First-principles data

r2SCAN meta-GGA predicts that indium monoarsenide (F-43m, no. 216) (compression ∥ [110], all other σij = 0) (remark: past the first instability in r2SCAN) has a lateral strain in the [001] direction at 14% axial compression of 6.8 %, a lateral strain in the [001] direction at 16% axial compression of 7.9 %, a lateral strain in the [001] direction at 18% axial compression of 9.0 %, a lateral strain in the [001] direction at 19% axial compression of 9.6 % and a lateral strain in the [001] direction at 20% axial compression of 9.0 %.

LAK on r²SCAN geometries gives a Ga atom (bonded to 4 O; to 5 O without the defect; 2.22 Å from the defect) at an O vacancy (charge 0; the missing O was bonded to 1 In and 2 Ga; nearest metals Ga at 1.4 Å, In at 1.9 Å, Ga at 2.2 Å, In at 3.6 Å and Ga at 3.7 Å) in amorphous In-Ga oxide (In:Ga = 1:1) (remark: such values missed their lab check; a learned potential made the glass) a ⁷¹Ga quadrupole coupling C_Q (eQV_zz/h) of -10.0 MHz.

detailed balance with unit sticking on RPBE//rev-vdW-DF2 predicts that Ni(acac)2 adsorbed on Al-terminated Ni2Al3(10-11) (acac: acetylacetonate) (remark: the same calculation in rev-vdW-DF2 missed its lab check on binding energies) has a desorption rate constant at 200 °C, log10(k/s⁻¹) of -13.4, a desorption rate constant at 300 °C, log10(k/s⁻¹) of -7.7 and a desorption rate constant at 400 °C, log10(k/s⁻¹) of -3.7.

rev-vdW-DF2//r²SCAN+rVV10 predicts that the etch step *RuCl3 + *Cl → RuCl4(g) (the Ru is an adatom, and takes Cl from the terrace) on Ru(10-10) with 1.1 Cl per nm² on its terrace (0.92 nm² cell) (remark: not checked against measurements; its electronic state is in doubt; r2SCAN+rVV10's magnetism here may be an artefact) has an activation barrier of 0.61 eV and a reverse activation energy from the adsorbed products of 0.05 eV.

HSE06//r²SCAN+rVV10 gives the reaction H(surface) + 1/2 Cl2(g) → Cl(surface) + 1/2 H2(g) on diamond(100)-(2×1), with one H on each dimer atom, after replacing 4.0 H per nm² by Cl (A = 1.01 nm² per surface cell) (remark: r2SCAN+rVV10 missed its lab check on metals) an avg. reaction energy, zero to current coverage of -0.08 eV.

optB88-vdW on rev-vdW-DF2 geometries gives an ordered monolayer of the sulfonic acid C8H18O3S (R-SO3H → RSO3* + H*, R = octyl, H* on a surface anion) on clean monoclinic ZrO2(001) (remark: not checked against measurements; the surface may rebuild to a lower form; a small difference, which magnifies errors; at one density or more, includes a rearrangement of the surface) a differential reaction energy per molecule from 2.48 to 3.73 molecules/nm² (negative = favorable) of -3.8 eV.

TASK gives an As vacancy near the pseudomorphic In0.5Ga0.5As/InP(001) interface (3.7 angstroms inside the In0.5Ga0.5As from interface 1, at a site with 2 Ga and 2 In bonds) (remark: one site in one model; not converged with the cell's size; the same calculation in HSE06 missed its lab check) an effective electron correlation energy, U_eff, of the defect in charge state 0 of -0.03 eV and an effective electron correlation energy, U_eff, of the defect in charge state -1 of 0.47 eV.

HSE06 on r²SCAN geometries gives an H atom (neighbours Ga at 1.64 Å (which has 3 O), In at 1.93 Å (4 O); nearest O at 2.73 and 2.73 Å) at an O vacancy holding two H (charge +2; as one H on metal and a hydroxyl; the missing O was bonded to 1 In and 2 Ga; nearest metals Ga at 1.9 Å, In at 1.9 Å, Ga at 3.1 Å, Ga at 3.2 Å and Ga at 3.6 Å) in amorphous In-Ga-Zn-O (In:Ga:Zn = 2:3:1) (remark: such values missed their lab check, which had only other elements; a learned potential made the glass; includes a lasting rearrangement of the glass) a ²H QCC (C_Q) of 0.078 MHz and a ηQ of 0.22.

ωB97X-D3(BJ) predicts that the gas-phase ligand exchange Sn(N(CH3)2)4 + AlCl3 → Sn(N(CH3)2)3Cl + Al(N(CH3)2)Cl2 has a S(products) − S(reactants) at 298 K and 1 bar of 16.3 J/(mol K) and a ZPE correction to ΔH_rxn of 3.2 kJ/mol.

HSE06 hybrid DFT predicts that a near-interface Ga vacancy, Al2SiO5 on (0001) GaN (4.1 Å into the GaN from interface 2 (N-face (000-1) GaN against Al2SiO5), site bonded to 4 N) (remark: one site in one model) has a net magnetic moment (spin only) in charge state 0 of 3 Bohr magnetons, a d(N–N), shortest across the vacancy in the 0 charge state of 3.38 angstrom and a Hirshfeld spin on the main spin-bearing atom, N, q = 0 of 0.74 Bohr magnetons.

r²SCAN molecular dynamics gives one impact of a neutral 25 eV Ar atom on fluorinated monoclinic HfO2 (-111) with 18.3 fluorine atoms per square nanometre, after 2.3 replacements per square nanometre of an O atom by 2 fluorine atoms (normally incident, aimed 1.32 Å from F at height 1.0 Å and 0.56 Å from Hf at depth 0.5 Å, substrate temperature 0 K, depths relative to the highest substrate atom, negative above it) (remark: the total energy wasn't well conserved; one trajectory, not a mean) a potential energy gained by the system at time 532.6 fs of 5.26 eV.

ωB97M-V/SMD//B3LYP-D4 predicts that the cleavage of the Si–N bond in the cluster model Si(OSiH3)3–NHSiH3 of silicon oxynitride by two HF in water (1 M pre-complexed etchant, +3 explicit H2O, associative route) (remark: this method missed its lab check) has a G_rel of the reactant complex (RC) at 25 °C, with the infinitely separated reactants set to zero of 32.9 kJ/mol, a ΔG of TS1 for Si-F bond formation at 25 °C with respect to the separate reactants of 46.5 kJ/mol, a free energy of the adduct intermediate relative to the isolated reactants at 25 °C of 1.5 kJ/mol, a G(TS2) − G(separated reactants) for the Si–N bond-breaking step at 25 °C of 17.0 kJ/mol and a free energy of the product complex with respect to the isolated reactants at 25 °C of -44.6 kJ/mol.

TASK gives a C dangling bond (backed by three Si, a C adatom over a second-layer C) with added H near the interface of nitrided SiO2 on the polar faces of 4H-SiC (0.4 Å into nitrided a-SiO2 from interface 1 (Si-face 4H-SiC(0001)/SiO2)) (remark: one site in one model; shallow levels aren't counted; a lower structure may be missing) a charge state of lowest formation energy for EF from Ev to Ec of 4H-SiC of 0.00 e.

HSE06 hybrid DFT gives a Nb dopant on an Al site in alpha-aluminum(III) oxide (total magnetic moment 1 μB for q = +1 and 2 μB for q = 0) (remark: such barriers missed their lab check, and real ones can be far lower) an Eb,n (classical, CC diagram, q = +1 before capture) of 1.01 eV and an electron capture barrier from Marcus theory (initial charge state +1) of 1.03 eV.

HSE06 + one-dimensional multiphonon theory predicts that F on N's site next to Mn on Ga's site in wurtzite GaN (P63mc) (net spin 4 μB at charge +2 and 5 μB at charge +1) (remark: such values missed their lab check badly, and real capture can be far faster) has a direct nonradiative multiphonon hole capture cross section at T = 300 K, initial charge state +1 of 1.7e-18 cm², a direct nonradiative multiphonon hole capture cross section at T = 150 K, initial charge state +1 of 4.1e-19 cm², a direct nonradiative multiphonon hole capture cross section at T = 450 K, initial charge state +1 of 3e-18 cm², a Cp (300 K, direct multiphonon capture, defect charge q = +1 before capture) of 1.8e-11 cm³/s and a local Arrhenius activation energy of the cross-section for capturing a hole at charge +1, near 300 K of 0.04 eV.

RPBE on r²SCAN geometries predicts that Sn on Ta's site in amorphous Ta4N (mean over sites) (remark: not checked against measurements; a learned potential made the glass; other atoms move most in some hops; some hops don't start from their lowest state; only 2 sites gave a value; sites were chosen for an easy hop of the host's atom) has a migration energy for exchange with a neighbouring Ta vacancy of 1.05 eV.